At the DFT-r2SCAN level, a Pd_Nb center in hexagonal NbAu₂ in P6/mmm (1-in-9 replacement) shows a lattice parameter a of 4.667 Å, a unit-cell edge length c of 2.739 Å, an average distance from the dopant site to its 14 nearest neighbors of 2.986 Å and a relative change in volume per atom of 0.091 %.

According to DFT-r2SCAN, orthorhombic MoRuAl₄ in Cmmm has a lattice parameter a of 4.509 Å, a lattice parameter b of 8.492 Å, a unit-cell edge length c of 4.529 Å, a calculated density of 5.841 g/cm³, an avg. NN distance r_NN of 2.626 Å and a smallest interatomic separation of 2.622 Å.

According to MS-PBEl, a v_Ag⁰ center in cubic AgCu₄Sn in F-43m (relative to the pure elements, supercell of 24 atoms) (remark: doubtful: it includes the strain energy of another functional's geometry) has a defect formation energy of 0.9 eV.

According to DFT-r2SCAN, a Hf_Ta center (site 3 of 4) in trigonal Ta₄V₂C₃ in P3m1 (1-in-16 replacement) has a ΔE_sub of 0.1 eV.

According to DFT-PBEsol, a v_H⁰ center in tetragonal Rb₂KTeH in P4/mmm (40-site supercell) has a cell spin magnetic moment of 1 μB and a largest atomic spin magnetic moment of 0.021 μB.

According to rVV10, a neutral V-on-Se antisite (site 1 of 3) in Mo3VSe3Te5 in P3m1 (36-atom cell) (remark: doubtful) has a mean outward NN displacement Δr around the defect of 0.251 Å and a largest displacement of a host atom of 0.291 Å.

According to DFT-PBEsol, a v_Si⁰ center in tetragonal LuPd₂Si₂ in I4/mmm (25-site supercell) has a density of electronic states g(E) within roughly 0.4 eV on either side of the Fermi level of 0.498 states/eV per atom.

According to PET-OMat-S (machine-learned potential), a Ta_Cr⁰ center in rhombohedral Ta₂CrFe₃ in R-3m (relative to the pure elements, supercell of 24 atoms) has a defect formation energy of 0.5 eV.

At the BLYP level, a thin film exposing the (10-10) face of Hf₂Mn₃Fe (roughly 12 angstroms thick, using the ordered phase's crystallographic axes) shows a work function of 3.0 eV.

At the DFT-r2SCAN level, tetragonal IrCoAl₂ in P4/mmm (remark: doubtful) shows a formation enthalpy of -0.8 eV/atom.

At the DFT-r2SCAN level, a Ge_Pt center in L12 Pt₃Sn (1-in-24 replacement) shows a density of electronic states g(E) within roughly 0.4 eV on either side of the Fermi level of 0.394 states/eV per atom.

According to BEEF-vdW, orthorhombic Au₆CuAl₂ in Fmmm has a calculated VBM–CBM gap of 0.0 eV.